Computed values

* orthorhombic GaPd6Mg (Cmmm, no. 65): r²SCAN volume per atom 15 Å^3/atom
* tetragonal TiCeLiO4 (P4/nmm, no. 129): r2SCAN+U volume per atom 12 Å^3/atom